At the r²SCAN+rVV10 level, PbTe in Cmcm shows an electron occupation of the 6s subshell per lead atom of 1.9, an occupied Pb 6s band centre relative to the VBM of -7.55 eV, an electron occupation of the 6p subshell per lead atom of 1.8, an electron occupation of the 5s subshell per tellurium atom of 1.8, an occupied Te 5s band centre relative to the VBM of -10.48 eV and an electron occupation of the 5p subshell per tellurium atom of 4.4.